First-principles data

Formula & System & Theory & Remark & Result \\
\hline
a-InGaZnO4 obtained at a quenching rate of 270 K ps⁻¹ & In atom (bonded to 5 O; 2.53 Å from the defect) at interstitial H (charge +1; as a hydroxyl; nearest metals Zn at 2.3 Å, In at 2.5 Å, Zn at 2.8 Å, In at 2.9 Å and Zn at 3.1 Å) & r²SCAN & not checked against measurements; a learned potential made the glass; without the cell's charged background, about 0.2 eV higher per unit of positive charge; with the core hole its sign may differ & initial-state In 1s core-level shift (CLS) from the mean In binding energy in the defect-free film 0.04 eV; defect-induced initial-state shift in the In 1s binding energy of the same atom 0.35 eV \\
amorphous phase of In-Ga-Zn-O with 1:1:2 cation stoichiometry & In atom (bonded to 5 O; 2.47 Å from the defect) at an O vacancy (charge 0; the missing O was bonded to 2 In and 2 Zn; nearest metals Zn at 1.7 Å, In at 1.8 Å, In at 2.5 Å, Zn at 2.6 Å and Zn at 3.5 Å) & r²SCAN & not checked against measurements; a learned potential made the glass; with the core hole its sign may differ & initial-state In 1s core-level shift (CLS) from the mean In binding energy in the defect-free film 0.24 eV; defect-induced initial-state shift in the In 1s binding energy of the same atom 0.10 eV \\
amorphous phase of In-Ga-Zn-O with 4:2:3 cation stoichiometry & In atom (bonded to 5 O; 3.87 Å from the defect) at an O vacancy (charge 0; the missing O was bonded to 2 In, 1 Ga and 1 Zn; nearest metals In at 1.7 Å, Zn at 1.9 Å, In at 2.5 Å, Ga at 2.6 Å and Zn at 3.5 Å) & r²SCAN & not checked against measurements; a learned potential made the glass; it may ionize in a larger cell; with the core hole its sign may differ & initial-state In 1s core-level shift (CLS) from the mean In binding energy in the defect-free film -0.07 eV; defect-induced initial-state shift in the In 1s binding energy of the same atom 0.03 eV \\
amorphous In-Ga-O with In:Ga = 3:1 & In atom (bonded to 5 O; 3.67 Å from the defect) at an O vacancy (charge +2; the missing O was bonded to 4 In; nearest metals In at 2.0 Å, In at 2.2 Å, In at 2.3 Å, In at 3.0 Å and Ga at 3.2 Å) & r²SCAN & not checked against measurements; a learned potential made the glass; without the cell's charged background, about 0.2 eV higher per unit of positive charge; with the core hole its sign may differ & initial-state In 1s core-level shift (CLS) from the mean In binding energy in the defect-free film 0.66 eV; defect-induced initial-state shift in the In 1s binding energy of the same atom 0.54 eV \\
amorphous phase of In-Ga-Zn-O with 1:2:1 cation stoichiometry & In atom (bonded to 5 O; to 6 O without the defect; 2.53 Å from the defect) at an O vacancy (charge 0; the missing O was bonded to 3 In and 1 Ga; nearest metals In at 1.3 Å, Ga at 2.0 Å, In at 2.4 Å, In at 2.5 Å and Zn at 3.1 Å) & r²SCAN & not checked against measurements; a learned potential made the glass; with the core hole its sign may differ & initial-state In 1s core-level shift (CLS) from the mean In binding energy in the defect-free film 0.34 eV; defect-induced initial-state shift in the In 1s binding energy of the same atom 0.39 eV \\
amorphous phase of In-Ga-Zn-O with 1:3:6 cation stoichiometry & In atom (bonded to 6 O; to 5 O without the defect; 3.90 Å from the defect) at an O vacancy holding one H (charge +1; as H on metal; the missing O was bonded to 1 Ga and 3 Zn; nearest metals Zn at 1.7 Å, Zn at 1.9 Å, Zn at 2.2 Å, Ga at 2.9 Å and Zn at 2.9 Å) & r²SCAN & not checked against measurements; a learned potential made the glass; without the cell's charged background, about 0.2 eV higher per unit of positive charge; with the core hole its sign may differ & initial-state In 1s core-level shift (CLS) from the mean In binding energy in the defect-free film -0.41 eV; defect-induced initial-state shift in the In 1s binding energy of the same atom -0.11 eV \\
amorphous phase of In-Ga-Zn-O with 4:1:1 cation stoichiometry & In atom (bonded to 6 O; 3.26 Å from the defect) at interstitial H (charge -1; as a hydroxyl; nearest metals Zn at 2.2 Å, In at 2.4 Å, In at 2.6 Å, Ga at 2.7 Å and Zn at 3.2 Å) & r²SCAN & not checked against measurements; a learned potential made the glass; the structure isn't a minimum in HSE06; metals trap two of the electrons, and in HSE06 such forms are almost never as stable as charge +1; includes a lasting rearrangement of the glass; without the cell's charged background, about 0.2 eV higher per unit of positive charge; with the core hole its sign may differ & initial-state In 1s core-level shift (CLS) from the mean In binding energy in the defect-free film 0.05 eV; defect-induced initial-state shift in the In 1s binding energy of the same atom 0.20 eV \\
amorphous phase of In-Ga-Zn-O with 3:1:2 cation stoichiometry & In atom (with a share of the trapped electrons; neighbours O at 2.17, 2.19 and 2.24 Å; nearest metal Zn at 3.09 Å; 2.58 Å from the defect) at interstitial H (charge -1; as a hydroxyl; nearest metals Ga at 2.4 Å, In at 2.6 Å, In at 2.7 Å, Zn at 3.3 Å and In at 3.6 Å) & r²SCAN & not checked against measurements; a learned potential made the glass; it may ionize in a larger cell; metals trap two of the electrons, and in HSE06 such forms are almost never as stable as charge +1; without the cell's charged background, about 0.2 eV higher per unit of positive charge; with the core hole its sign may differ & initial-state In 1s core-level shift (CLS) from the mean In binding energy in the defect-free film -0.17 eV; defect-induced initial-state shift in the In 1s binding energy of the same atom -0.63 eV \\
amorphous In-Ga-Zn oxide (In:Ga:Zn = 10:1:1) & In atom (neighbours O at 2.11, 2.21, 2.22, 2.34 and 2.46 Å; H at 1.84 Å; nearest metal In at 3.36 Å; 1.84 Å from the defect) at an O vacancy holding two H (charge 0; as two H on metals; the missing O was bonded to 3 In; nearest metals In at 1.7 Å, In at 2.3 Å, In at 2.3 Å, In at 3.1 Å and In at 3.6 Å) & r²SCAN & not checked against measurements; a learned potential made the glass; with the core hole its sign may differ & initial-state In 1s core-level shift (CLS) from the mean In binding energy in the defect-free film 0.50 eV; defect-induced initial-state shift in the In 1s binding energy of the same atom 0.56 eV \\
amorphous In-Zn-O with In:Zn = 5:1 & In atom (bonded to 6 O; 3.20 Å from the defect) at interstitial H (charge -1; as H on metal; nearest metals In at 2.0 Å, In at 2.0 Å, In at 2.7 Å, In at 3.1 Å and In at 3.2 Å) & r²SCAN & not checked against measurements; a learned potential made the glass; usually not the lowest form at this charge; includes a lasting rearrangement of the glass; without the cell's charged background, about 0.2 eV higher per unit of positive charge; with the core hole its sign may differ & initial-state In 1s core-level shift (CLS) from the mean In binding energy in the defect-free film -0.32 eV; defect-induced initial-state shift in the In 1s binding energy of the same atom -0.08 eV \\
amorphous In2O3 (a-In2O3) & In atom (bonded to 6 O; 3.98 Å from the defect) at an O vacancy (charge 0; the missing O was bonded to 3 In; nearest metals In at 1.9 Å, In at 2.4 Å, In at 3.1 Å, In at 3.7 Å and In at 3.8 Å) & r²SCAN & not checked against measurements; a learned potential made the glass; the structure isn't a minimum in HSE06; it may ionize in a larger cell; includes a lasting rearrangement of the glass; with the core hole its sign may differ & initial-state In 1s core-level shift (CLS) from the mean In binding energy in the defect-free film 0.07 eV; defect-induced initial-state shift in the In 1s binding energy of the same atom -0.04 eV \\
amorphous phase of In-Ga-Zn-O with 3:1:1 cation stoichiometry & In atom (neighbours O at 2.07, 2.14, 2.15, 2.29 and 2.38 Å; H at 1.89 Å; nearest metal Zn at 2.93 Å; 1.89 Å from the defect) at interstitial H (charge -1; as H on metal; nearest metals In at 1.9 Å, In at 2.0 Å, In at 2.7 Å, Zn at 2.9 Å and In at 3.2 Å) & r²SCAN & not checked against measurements; a learned potential made the glass; usually not the lowest form at this charge; includes a lasting rearrangement of the glass; without the cell's charged background, about 0.2 eV higher per unit of positive charge; with the core hole its sign may differ & initial-state In 1s core-level shift (CLS) from the mean In binding energy in the defect-free film 0.01 eV; defect-induced initial-state shift in the In 1s binding energy of the same atom -0.10 eV \\
amorphous phase of In-Ga-Zn-O with 2:2:1 cation stoichiometry & In atom (bonded to 6 O; to 5 O without the defect; 3.31 Å from the defect) at interstitial H (charge -1; as H on metal; nearest metals In at 1.8 Å, In at 2.0 Å, Ga at 2.8 Å, In at 3.1 Å and Zn at 3.2 Å) & r²SCAN & not checked against measurements; a learned potential made the glass; usually not the lowest form at this charge; without the cell's charged background, about 0.2 eV higher per unit of positive charge; with the core hole its sign may differ & initial-state In 1s core-level shift (CLS) from the mean In binding energy in the defect-free film -0.37 eV; defect-induced initial-state shift in the In 1s binding energy of the same atom 0.17 eV \\
amorphous phase of In-Ga-Zn-O with 2:3:1 cation stoichiometry & In atom (bonded to 6 O; 3.79 Å from the defect) at an O vacancy holding one H (charge +1; as H on metal; the missing O was bonded to 1 In and 2 Ga; nearest metals Ga at 1.8 Å, In at 2.2 Å, Ga at 2.9 Å, Ga at 3.4 Å and Ga at 3.6 Å) & r²SCAN & not checked against measurements; a learned potential made the glass; includes a lasting rearrangement of the glass; without the cell's charged background, about 0.2 eV higher per unit of positive charge; with the core hole its sign may differ & initial-state In 1s core-level shift (CLS) from the mean In binding energy in the defect-free film -0.46 eV; defect-induced initial-state shift in the In 1s binding energy of the same atom 0.00 eV \\
amorphous phase of In-Ga-Zn-O with 1:1:4 cation stoichiometry & In atom (bonded to 6 O; 3.64 Å from the defect) at an O vacancy holding one H (charge +1; as H on metal; the missing O was bonded to 1 Ga and 2 Zn; nearest metals Zn at 1.9 Å, Ga at 1.9 Å, Zn at 2.3 Å, Zn at 3.5 Å and In at 3.6 Å) & r²SCAN & not checked against measurements; a learned potential made the glass; without the cell's charged background, about 0.2 eV higher per unit of positive charge; with the core hole its sign may differ & initial-state In 1s core-level shift (CLS) from the mean In binding energy in the defect-free film 0.05 eV; defect-induced initial-state shift in the In 1s binding energy of the same atom 0.03 eV \\
amorphous In-Zn-O with In:Zn = 1:1 & In atom (bonded to 5 O; 3.02 Å from the defect) at an O vacancy holding one H (charge +1; as H on metal; the missing O was bonded to 1 In and 3 Zn; nearest metals Zn at 1.9 Å, Zn at 2.0 Å, Zn at 2.1 Å, Zn at 2.7 Å and In at 3.0 Å) & r²SCAN & not checked against measurements; a learned potential made the glass; includes a lasting rearrangement of the glass; without the cell's charged background, about 0.2 eV higher per unit of positive charge; with the core hole its sign may differ & initial-state In 1s core-level shift (CLS) from the mean In binding energy in the defect-free film 0.13 eV; defect-induced initial-state shift in the In 1s binding energy of the same atom 0.06 eV \\
amorphous In-Ga-Zn oxide (In:Ga:Zn = 2:1:2) & In atom (bonded to 5 O; 3.85 Å from the defect) at an O vacancy (charge +2; the missing O was bonded to 2 In, 1 Ga and 1 Zn; nearest metals Zn at 1.9 Å, Ga at 2.0 Å, In at 2.4 Å, In at 2.6 Å and Ga at 3.3 Å) & r²SCAN & not checked against measurements; a learned potential made the glass; without the cell's charged background, about 0.2 eV higher per unit of positive charge; with the core hole its sign may differ & initial-state In 1s core-level shift (CLS) from the mean In binding energy in the defect-free film 0.14 eV; defect-induced initial-state shift in the In 1s binding energy of the same atom 0.46 eV \\
amorphous phase of In-Ga-Zn-O with 2:1:1 cation stoichiometry & In atom (bonded to 6 O; 3.32 Å from the defect) at interstitial H (charge -1; as a hydroxyl; nearest metals Ga at 2.5 Å, Ga at 2.6 Å, In at 2.8 Å, Ga at 3.1 Å and Ga at 3.1 Å) & r²SCAN & not checked against measurements; a learned potential made the glass; it may ionize in a larger cell; metals trap two of the electrons, and in HSE06 such forms are almost never as stable as charge +1; includes a lasting rearrangement of the glass; without the cell's charged background, about 0.2 eV higher per unit of positive charge; with the core hole its sign may differ & initial-state In 1s core-level shift (CLS) from the mean In binding energy in the defect-free film -0.09 eV; defect-induced initial-state shift in the In 1s binding energy of the same atom -0.01 eV \\
amorphous In-Ga oxide (In:Ga = 1:5) & In atom (bonded to 6 O; 3.87 Å from the defect) at interstitial H (charge -1; as H on metal; nearest metals Ga at 1.6 Å, In at 2.5 Å, Ga at 3.0 Å, Ga at 3.2 Å and Ga at 3.5 Å) & r²SCAN & not checked against measurements; a learned potential made the glass; usually not the lowest form at this charge; without the cell's charged background, about 0.2 eV higher per unit of positive charge; with the core hole its sign may differ & initial-state In 1s core-level shift (CLS) from the mean In binding energy in the defect-free film 0.08 eV; defect-induced initial-state shift in the In 1s binding energy of the same atom -0.03 eV \\
amorphous In-Zn-O with In:Zn = 2:1 & In atom (bonded to 4 O; 3.34 Å from the defect) at an O vacancy (charge 0; the missing O was bonded to 3 In; nearest metals In at 1.4 Å, In at 2.1 Å, In at 2.4 Å, In at 3.3 Å and In at 3.3 Å) & r²SCAN & not checked against measurements; a learned potential made the glass; with the core hole its sign may differ & initial-state In 1s core-level shift (CLS) from the mean In binding energy in the defect-free film 0.39 eV; defect-induced initial-state shift in the In 1s binding energy of the same atom 0.01 eV \\
amorphous phase of In-Ga-Zn-O with 5:1:3 cation stoichiometry & In atom (neighbours O at 2.04, 2.10, 2.17, 2.29 and 2.34 Å; nearest metal Zn at 3.05 Å; 2.49 Å from the defect) at interstitial H (charge +1; as a hydroxyl; nearest metals In at 2.5 Å, In at 2.6 Å, In at 2.7 Å, In at 2.7 Å and In at 3.0 Å) & r²SCAN & not checked against measurements; a learned potential made the glass; without the cell's charged background, about 0.2 eV higher per unit of positive charge; with the core hole its sign may differ & initial-state In 1s core-level shift (CLS) from the mean In binding energy in the defect-free film 0.89 eV; defect-induced initial-state shift in the In 1s binding energy of the same atom 0.46 eV \\
amorphous In-Ga-O with In:Ga = 1:1 & In atom (bonded to 6 O; 3.48 Å from the defect) at an O vacancy holding one H (charge +1; as H on metal; the missing O was bonded to 1 In and 2 Ga; nearest metals Ga at 1.8 Å, In at 2.0 Å, Ga at 2.7 Å, Ga at 3.0 Å and In at 3.2 Å) & r²SCAN & not checked against measurements; a learned potential made the glass; without the cell's charged background, about 0.2 eV higher per unit of positive charge; with the core hole its sign may differ & initial-state In 1s core-level shift (CLS) from the mean In binding energy in the defect-free film -0.29 eV; defect-induced initial-state shift in the In 1s binding energy of the same atom -0.05 eV \\
amorphous In-Zn-O with In:Zn = 1:2 & In atom (neighbours O at 2.08, 2.13, 2.14, 2.20 and 2.24 Å; nearest metal Zn at 2.88 Å), melt-quench model no. 2, without defects & r²SCAN & not checked against measurements; a learned potential made the glass & initial-state In 1s core-level shift (CLS) from the mean In binding energy in the defect-free film 0.12 eV \\
amorphous In-Zn-O with In:Zn = 1:5 & In atom (bonded to 5 O; 2.50 Å from the defect) at interstitial H (charge -1; as a hydroxyl; nearest metals Zn at 2.3 Å, Zn at 2.3 Å, In at 2.5 Å, Zn at 2.6 Å and Zn at 2.6 Å) & r²SCAN & not checked against measurements; a learned potential made the glass; it may ionize in a larger cell; metals trap two of the electrons, and in HSE06 such forms are almost never as stable as charge +1; includes a lasting rearrangement of the glass; without the cell's charged background, about 0.2 eV higher per unit of positive charge; with the core hole its sign may differ & initial-state In 1s core-level shift (CLS) from the mean In binding energy in the defect-free film 0.14 eV; defect-induced initial-state shift in the In 1s binding energy of the same atom 0.00 eV \\